Calculated properties

compound; symmetry; theory; refractive index na at 589 nm; refractive index nb at 589 nm; nc(589 nm)
KTb2CuS4; #63; r²SCAN shifted to the HSE06 gap; 2.53; 2.45; 2.61